Calculations on Na3TaSe4 (space group I-43m) with DFT-LDA yield a calculated smallest direct gap of 1.466 eV.
Calculations on ordered Sr0.5Ba0.5ZrO3 (space group P4/mmm, #123) ([100] axis strained uniaxially by -0.75%) with DFT (PBEsol) yield a calculated smallest direct gap of 3.421 eV.